When CuHg$_3$Al$_8$ [Pm$\bar{3}$m] is calculated with r2SCAN (remark: doubtful), the density of states within about 0.4 eV of the Fermi energy is 0.227 states/eV per atom and the formation energy referenced to the Fm$\bar{3}$m phases of HgAl$_2$ and CuAl$_2$ is -13.09 meV/atom.

We ran BEEF-vdW on Zr$_2$PtSi$_2$ [Immm] and found that its density of states within about 0.4 eV of the Fermi energy is 0.573 states/eV per atom.

We ran r²SCAN+D3(BJ)+SOC on Ta$_2$Ru [Fmmm] and found that its density of states within about 0.4 eV of the Fermi energy is 0.767 states/eV per atom.

When Ni$_4$Mg$_2$In$_5$Sn [P$\bar{4}$2m] is calculated with r2SCAN, the density of states within about 0.4 eV of the Fermi energy is 0.474 states/eV per atom, the highest Gamma-point phonon wavenumber of the calculated cell is 239.9 cm-1 and the formation energy referenced to the P$\bar{4}$3m phases of Ni$_4$Mg$_3$In$_5$ and Ni$_4$In$_5$Sn$_3$ is -4.222 meV/atom.